formula; symmetry; system; theory; remark; result
alpha-TiCl3; R-3; -; optB86b-vdW; -; "density of states within about 0.2 eV of the Fermi level 0.672 states/eV per atom; spin polarisation near the Fermi level 99.90 %; largest spin moment on one atom 0.833 μB"
MoTiC (11-20); P3m1, No. 156; thickness t = 7.5 Å; LDA; -; density of states within about 0.2 eV of the Fermi level 0.788 states/eV per atom
WReSe4; Cm; sheet, 3 layers; r²SCAN; -; density of states within about 0.2 eV of the Fermi level 0.365 states/eV per atom
ordered Zr₀.₅Ti₀.₅C (010); Pmmn, No. 59; thickness t = 4.5 Å; GGA-PBEsol; doubtful; density of states within about 0.2 eV of the Fermi level 0.151 states/eV per atom
rocksalt zirconium carbide (001); Fm-3m, No. 225; thickness t = 14.0 Å; rSCAN; -; density of states within about 0.2 eV of the Fermi level 0.151 states/eV per atom
In₃TeSeS (11-20); P3m1, No. 156; thickness t = 6.2 Å; GGA-PBEsol; -; density of states within about 0.2 eV of the Fermi level 0.192 states/eV per atom
AlTi₂Si₃ (010); Amm2, No. 38; thickness t = 3.6 Å; GGA-PBE; -; density of states within about 0.2 eV of the Fermi level 0.948 states/eV per atom
CoPdO₂ delafossite (11-20); -; thickness t = 4.3 Å; GGA-PBE; -; density of states within about 0.2 eV of the Fermi level 0.897 states/eV per atom